DFT results

PBEsol run on LiCa2PO [P4/mmm, no. 123] finished: calculated smallest direct gap = 0.365 eV
HSE06 run on HfIn2 [P4/mmm, no. 123] finished: density of states within about 0.2 eV of the Fermi level = 0.589 states/eV per atom, mean Fermi velocity = 5.856 10⁵ m/s, shear modulus (Hill average) = 26.32 GPa, Young's modulus (Hill average) = 70.64 GPa, elastic constant C11 = 116.6 GPa, elastic constant C12 = 28.02 GPa
WC run on YZrSn [P4/nmm], on the lattice of YZrBi finished: density of states within about 0.2 eV of the Fermi level = 0.848 states/eV per atom
PBEsol run on CaMgPd2Ge2 [P-3m1] finished: elastic constant C33 = 101.1 GPa, elastic constant C44 = 29.11 GPa, Drude plasma energy (mean over directions) = 5.498 eV, Drude plasma energy (in the basal plane) = 6.277 eV, Drude plasma energy (along c) = 3.450 eV, resistivity times mean free path, ρλ (mean over directions) = 11.83 10⁻¹⁶ Ω m²
HSE06 run on LaTaO4 [Cmc21] finished: calculated band gap = 4.94 eV
PBEsol run on Ti6Mn4CoPd [I4/mmm] finished: elastic constant C33 = 338.4 GPa, elastic constant C44 = 38.00 GPa, Poisson's ratio (Hill average) = 0.354, longitudinal speed of sound in a polycrystal = 6.262 km/s, transverse speed of sound in a polycrystal = 2.974 km/s, elastic Debye temperature = 422.8 K
TM run on CrFe2Ir9 [P-3m1, no. 164] finished: formation energy = -0.08 eV per atom
HSE06 run on Na2MnSnBr6 [R3, no. 146] finished: largest spin moment on one atom = 4.666 μB
PET-OMAD-S (machine-learned potential) run on InGaAl2Sb4 [P-4m2, no. 115] finished: shear modulus (Hill average) = 25.07 GPa, Young's modulus (Hill average) = 63.93 GPa, elastic constant C11 = 87.26 GPa, elastic constant C12 = 19.55 GPa, elastic constant C13 = 36.10 GPa, elastic constant C33 = 68.27 GPa
PBE0 run on MgAgInSe3 [Cm, no. 8] finished: calculated smallest direct gap = 1.856 eV
HSE06+D3(BJ) run on β-AuSe [C2/m, no. 12], +1.5% strain along the [001] axis, no transverse cell relaxation finished: lowest optical phonon at the zone centre (negative if imaginary) = 55.34 cm⁻¹
PET-OMat-S (machine-learned potential) run on LaCu2ZnHg [F222, no. 22] finished: highest zone-centre vibration of the computed cell = 208.9 cm⁻¹, energy of mixing from LaCu2Zn2 and LaCu2Hg2 in the I4/mmm structure = 2.491 meV/atom